First-principles data

Within DFT-LDA, paramontroseite VO2 (Pnma) is found to have a magnetization M of 0.33 μ_B/atom. Within PET-OMAD-S (machine-learned potential), Ti2HfCN2 (P-3m1) is found to have a C44 of 191.5 GPa and a Poisson's ratio (Hill) of 0.223. A neutral Si vacancy in Zr3Co4Ge2Si2 (Immm) (33-atom cell, from the pure elements) was studied in DFT (PBEsol), where its formation enthalpy equals 4.20 eV. Within DFT (PBEsol), a Fe atom occupying a Mo lattice site (Fe(Mo)) in WMoRh2Co4 (Amm2) (1 in 4) is found to have a unit-cell parameter a of 4.135 Å, a b-axis lattice constant of 5.201 Å, a cell parameter along the c axis of 8.988 Å, an average of the 12 shortest interatomic distances from the doping site of 2.570 Å and a ΔV_atom/V_atom of -0.517 %. Within r2SCAN meta-GGA, KNaSr2Br6 (R3) is found to have a volume per atom of 36.4 Å^3/atom. a BaSr2CrF8(110) slab (P-1) (10.6 Å film) was studied in r2SCAN meta-GGA, where its E_surf equals 0.36 J m⁻². Within DFT (PBEsol), Ra2SrCd6As6 (P-31m) is found to have a volume per atom of 27.0 Å^3/atom. a TiNi4(110) slab (I4/m) (7.9 Å film) was studied in HSE12s (remark: doubtful: it includes the strain energy of another functional's geometry), where its E_surf equals 2.15 J m⁻². WRh3Al2 (P4/mmm) was studied in vdW-DF-cx (remark: doubtful: it includes the strain energy of another functional's geometry), where its formation enthalpy equals -0.72 eV per atom. Within DFT (PBEsol), a KCl3(001) slab (P-1) (7.6 Å film) is found to have an E_surf of 0.05 J m⁻². A Ti atom occupying a Mo lattice site (Ti(Mo)) (site 1 of 2) in alpha-NiMoO4 (C2/m) (1 in 4) was studied in optB88-vdW (remark: doubtful: it includes the strain energy of another functional's geometry), where its energy of substitution equals -0.96 eV. Cr substituting for Al in B2 IrAl (Pm-3m) (1 in 16) was studied in r2SCAN meta-GGA, where its unit-cell parameter a equals 2.996 Å, its average of the 8 shortest interatomic distances from the doping site equals 2.622 Å and its ΔV_atom/V_atom equals 0.290 %.